Simulation summary

We ran r²SCAN + harmonic transition-state theory on a regular Si-O bond near the interface of HfO2/SiO2 on Si0.75Ge0.25(001) strained to Si (0.5 Å into the amorphous SiO2 from interface 1, the upper (001) face of Si0.75Ge0.25 against SiO2, total charge 0, reaction: Si-O + H2O → Si-OH + H-O) (remark: one path at one site in one model; the end differs between HSE06 and r2SCAN; only H's modes are counted; no tunnelling; not checked against measurements) and found that its ratio of reverse rate constants for H and D, kr(H)/kr(D), at 125 °C is 3.6 and its ratio of reverse rate constants for H and D, kr(H)/kr(D), at 400 °C is 2.4.

When a Si dangling-bond defect (nearest neighbors: two O, one Si) near the Si₀.₇₅Ge₀.₂₅(110)/SiO₂ interface with the Si₀.₇₅Ge₀.₂₅ epitaxially strained to Si (1.4 Å into the amorphous SiO2 from interface 1, total charge -1, reaction: Si-H + H in a bond of the channel → bare Si + H2) is calculated with r²SCAN + harmonic transition-state theory (remark: one path at one site in one model; the bonds that change differ from those named; the products have a lower arrangement; only H's modes are counted; no tunnelling; the same calculation in HSE06 missed its lab check), the ratio of reverse rate constants for H and D, kr(H)/kr(D), at 125 °C is 4.1 and the ratio of reverse rate constants for H and D, kr(H)/kr(D), at 400 °C is 2.7.